Calculations on the gas-phase ligand exchange Rh(Me-amd)(CO)2 + GeH4 → RhH(CO)2 + GeH3N(C(CH3)(NCH3))(CH3) (Me-amd: N,N'-dimethylacetamidinate) with PBE0-D3(BJ)//ωB97X-D3(BJ) (remark: not checked against measurements) yield a ΔrH(298 K) of 124.7 kJ/mol.

Calculations on the gas-phase protolysis of the Ru–Cp bond in Ru(C2H5)Cp(CO)2 by CH3CH2OH, giving Ru(CH3CH2O)(C2H5)(CO)2 + CpH with PW6B95-D3(BJ)//ωB97X-D3(BJ) (remark: the same calculation in ωB97M-V missed its lab check on transition metals' reaction enthalpies) yield a ΔrH(298 K) of 165.8 kJ/mol.

Calculations on the gas-phase reaction MoOF4 + SiH(NH2)3 → MoH(OSi(NH2)3)F4 (second reactant: a molecular model of a hydride on nitride; surface modeled: silicon nitride) with PBE0-D3(BJ)//ωB97X-D3(BJ) (remark: not checked against measurements; the new group bends back onto the metal, which a surface may not allow) yield a ΔrH(298 K) of -36.5 kJ/mol.

With ωB97M-V//ωB97X-D3(BJ), we obtain for the metathesis reaction ScHBr2 + AlH3 → ScH2Br + AlH2Br in the gas phase (remark: not checked against measurements) a ΔrH(298 K) of 61.5 kJ/mol, a free enthalpy of reaction ΔrG at 100 °C and 1 bar of 56.3 kJ/mol, a free enthalpy of reaction ΔrG at 200 °C and 1 bar of 54.4 kJ/mol, a free enthalpy of reaction ΔrG at 300 °C and 1 bar of 52.4 kJ/mol and a free enthalpy of reaction ΔrG at 400 °C and 1 bar of 50.3 kJ/mol.

With ωB97M-V//ωB97X-D3(BJ), we obtain for the gas-phase abstraction Pt(MeCp)(CH3)3 + Br → Pt(cyclo[C(CH2)CHCHCHCH])(CH3)3 + HBr (remark: this method missed its lab check on transition metals' reaction enthalpies) a ΔrH(298 K) of 28.8 kJ/mol, a free enthalpy of reaction ΔrG at 100 °C and 1 bar of 18.9 kJ/mol, a free enthalpy of reaction ΔrG at 200 °C and 1 bar of 15.5 kJ/mol, a free enthalpy of reaction ΔrG at 300 °C and 1 bar of 11.8 kJ/mol and a free enthalpy of reaction ΔrG at 400 °C and 1 bar of 8.0 kJ/mol.

Calculations on the reaction of SiCl(CH3)3 with CH3CH2OH to form SiCl(CH3)2(OCH2CH3) and CH4 in the gas phase with PBE0-D3(BJ)//ωB97X-D3(BJ) yield a ΔrH(298 K) of -105.1 kJ/mol.

Calculations on the metathesis reaction SiH3N(CH3)2 + TiCl4 → SiH2ClN(CH3)2 + TiHCl3 in the gas phase with PW6B95-D3(BJ)//ωB97X-D3(BJ) (remark: not checked against measurements) yield a ΔrH(298 K) of 59.9 kJ/mol.

With CCSD(T)//ωB97X-D3(BJ), we obtain for the gas-phase ligand exchange TiF4 + In(CH3)3 → Ti(CH3)F3 + In(CH3)2F (remark: not checked against measurements) a ΔrH(298 K) of 65.9 kJ/mol.

Calculations on the gas-phase protolysis Ti(NH2)2Cl2 + NH3 → Ti(NH2)3Cl + HCl with ωB97M-V//ωB97X-D3(BJ) (remark: this method missed its lab check on transition metals' reaction enthalpies) yield a ΔrH(298 K) of 75.5 kJ/mol, a free enthalpy of reaction ΔrG at 100 °C and 1 bar of 79.0 kJ/mol, a free enthalpy of reaction ΔrG at 200 °C and 1 bar of 79.5 kJ/mol, a free enthalpy of reaction ΔrG at 300 °C and 1 bar of 79.6 kJ/mol and a free enthalpy of reaction ΔrG at 400 °C and 1 bar of 79.5 kJ/mol.

Calculations on the gas-phase addition of SiH2Cl2 to OsO4 to form OsO3(SiH2ClO)Cl with r2SCAN-D4//ωB97X-D3(BJ) (remark: not checked against measurements) yield a ΔrH(298 K) of 49.2 kJ/mol.

Calculations on the protonolysis reaction ScBr3 + CH3CH(CH3)OH → Sc(CH3CH(CH3)O)Br2 + HBr in the gas phase with CCSD(T)//ωB97X-D3(BJ) (remark: the same calculation in ωB97M-V missed its lab check on transition metals' reaction enthalpies) yield a ΔrH(298 K) of 2.6 kJ/mol.

Calculations on V(N(CH3)2)4 + H → V(CH3NCH2)(N(CH3)2)3 + H2 in the gas phase with PBE0-D3(BJ)//ωB97X-D3(BJ) (remark: the same calculation in ωB97M-V missed its lab check on transition metals' reaction enthalpies; a ground state's spin is unsure) yield a ΔrH(298 K) of -76.6 kJ/mol.

Calculations on the vapor-phase conversion of RhCl(CO) into RhHBrCl(CO) via HBr oxidative addition with PBE0-D3(BJ)//ωB97X-D3(BJ) (remark: the same calculation in ωB97M-V missed its lab check on transition metals' reaction enthalpies) yield a ΔrH(298 K) of -115.7 kJ/mol.

Calculations on the gas-phase ligand exchange Ti(N(CH3)2)3Cp + AlH3 → TiH(N(CH3)2)3 + AlH2Cp with PW6B95-D3(BJ)//ωB97X-D3(BJ) (remark: not checked against measurements) yield a ΔrH(298 K) of 60.0 kJ/mol.

With r2SCAN-D4//ωB97X-D3(BJ), we obtain for the gas-phase protolysis Ti(CH3)2Cp2 + HI → Ti(CH3)Cp2I + CH4 (remark: the same calculation in ωB97M-V missed its lab check on transition metals' reaction enthalpies) a ΔrH(298 K) of -188.0 kJ/mol.

Calculations on the vapor-phase conversion of Ru(CH2CHCH2)2 into RuH(CH2CHCH2)2(NH2) via NH3 oxidative addition with CCSD(T)//ωB97X-D3(BJ) (remark: the same calculation in ωB97M-V missed its lab check on transition metals' reaction enthalpies) yield a ΔrH(298 K) of -58.1 kJ/mol.

Calculations on the gas-phase oxidative addition MoCp2 + N2H4 → Mo(NH2)2Cp2 with PW6B95-D3(BJ)//ωB97X-D3(BJ) (remark: the same calculation in ωB97M-V missed its lab check on transition metals' reaction enthalpies) yield a ΔrH(298 K) of -167.2 kJ/mol.

With PBE0-D3(BJ)//ωB97X-D3(BJ), we obtain for the gas-phase reaction Al(CH3CH(CH3)O)(CH3)2 + CH3CH2OH → Al(CH3CH2O)(CH3)2 + CH3CH(CH3)OH a ΔrH(298 K) of 0.3 kJ/mol.

With PW6B95-D3(BJ)//ωB97X-D3(BJ), we obtain for the metathesis reaction Mo(CH2CHCH2)4 + AlCl3 → Mo(CH2CHCH2)3Cl + Al(CH2CHCH2)Cl2 in the gas phase (remark: not checked against measurements) a ΔrH(298 K) of 76.4 kJ/mol.

Calculations on the reaction of ZrH3Cl with H2 to form ZrH4 and HCl in the gas phase with ωB97M-V//ωB97X-D3(BJ) (remark: this method missed its lab check on transition metals' reaction enthalpies) yield a ΔrH(298 K) of 209.4 kJ/mol, a free enthalpy of reaction ΔrG at 100 °C and 1 bar of 206.2 kJ/mol, a free enthalpy of reaction ΔrG at 200 °C and 1 bar of 205.6 kJ/mol, a free enthalpy of reaction ΔrG at 300 °C and 1 bar of 205.2 kJ/mol and a free enthalpy of reaction ΔrG at 400 °C and 1 bar of 204.9 kJ/mol.

Calculations on the gas-phase ligand exchange TaF5 + SiCl(CH3)3 → TaClF4 + SiF(CH3)3 with PBE0-D3(BJ)//ωB97X-D3(BJ) (remark: not checked against measurements) yield a ΔrH(298 K) of -6.8 kJ/mol.

With r2SCAN-D4//ωB97X-D3(BJ), we obtain for the gas-phase addition MoO2Cl2 + SiH3N(CH3)2 → MoO(N(CH3)2)(SiH3O)Cl2 (remark: not checked against measurements) a ΔrH(298 K) of -85.8 kJ/mol.

With PBE0-D3(BJ)//ωB97X-D3(BJ), we obtain for the gas-phase ligand exchange InCl3 + Si(CH3)3(N(CH3)2) → In(N(CH3)2)Cl2 + SiCl(CH3)3 (remark: not checked against measurements) a ΔrH(298 K) of 29.2 kJ/mol.

With ωB97M-V//ωB97X-D3(BJ), we obtain for the vapor-phase conversion of PtCl2(CO) into PtHCl2F(CO) via HF oxidative addition (remark: this method missed its lab check on transition metals' reaction enthalpies; a species has a lower, rearranged form) a ΔrH(298 K) of 63.1 kJ/mol, a free enthalpy of reaction ΔrG at 100 °C and 1 bar of 115.1 kJ/mol, a free enthalpy of reaction ΔrG at 200 °C and 1 bar of 128.8 kJ/mol, a free enthalpy of reaction ΔrG at 300 °C and 1 bar of 142.4 kJ/mol and a free enthalpy of reaction ΔrG at 400 °C and 1 bar of 155.8 kJ/mol.

With PBE0-D3(BJ)//ωB97X-D3(BJ), we obtain for the gas-phase ligand exchange WH2Cp2 + SiH3N(CH3)2 → WH(N(CH3)2)Cp2 + SiH4 (remark: not checked against measurements) a ΔrH(298 K) of 74.6 kJ/mol.

Calculations on the metathesis reaction Co(CH2CHCH2)(CO)3 + AlH(CH3)2 → CoH(CO)3 + Al(CH2CHCH2)(CH3)2 in the gas phase with ωB97M-V//ωB97X-D3(BJ) (remark: not checked against measurements) yield a ΔrH(298 K) of 48.0 kJ/mol, a free enthalpy of reaction ΔrG at 100 °C and 1 bar of 39.9 kJ/mol, a free enthalpy of reaction ΔrG at 200 °C and 1 bar of 37.1 kJ/mol, a free enthalpy of reaction ΔrG at 300 °C and 1 bar of 34.2 kJ/mol and a free enthalpy of reaction ΔrG at 400 °C and 1 bar of 31.1 kJ/mol.

With r2SCAN-D4//ωB97X-D3(BJ), we obtain for the gas-phase reaction of Ir(hfac)(CO) with CH4 to give IrH(hfac)(CH3)(CO) (hfac: hexafluoroacetylacetonate) (remark: the same calculation in ωB97M-V missed its lab check on transition metals' reaction enthalpies) a ΔrH(298 K) of -134.8 kJ/mol.

Calculations on the metathesis reaction GaH2F + AlH3 → GaH3 + AlH2F in the gas phase with PW6B95-D3(BJ)//ωB97X-D3(BJ) (remark: not checked against measurements) yield a ΔrH(298 K) of -84.9 kJ/mol.

With CCSD(T)//ωB97X-D3(BJ), we obtain for vapor-phase SiHCl insertion into a bond of SiHCl3 producing SiH2ClSiCl3 a ΔrH(298 K) of -180.7 kJ/mol.

With ωB97M-V//ωB97X-D3(BJ), we obtain for the reaction of Ta(CH3)2Cl2I with HI to form Ta(CH3)Cl2I2 and CH4 in the gas phase (remark: this method missed its lab check on transition metals' reaction enthalpies) a ΔrH(298 K) of -119.4 kJ/mol, a free enthalpy of reaction ΔrG at 100 °C and 1 bar of -118.1 kJ/mol, a free enthalpy of reaction ΔrG at 200 °C and 1 bar of -117.2 kJ/mol, a free enthalpy of reaction ΔrG at 300 °C and 1 bar of -116.1 kJ/mol and a free enthalpy of reaction ΔrG at 400 °C and 1 bar of -114.7 kJ/mol.

With r2SCAN-D4//ωB97X-D3(BJ), we obtain for the metathesis reaction TiF4 + SiCl(CH3)3 → TiClF3 + SiF(CH3)3 in the gas phase (remark: not checked against measurements) a ΔrH(298 K) of -13.9 kJ/mol.

Calculations on the reaction of Al(NH2)2Cl with NH3 to form Al(NH2)3 and HCl in the gas phase with PW6B95-D3(BJ)//ωB97X-D3(BJ) yield a ΔrH(298 K) of 81.9 kJ/mol.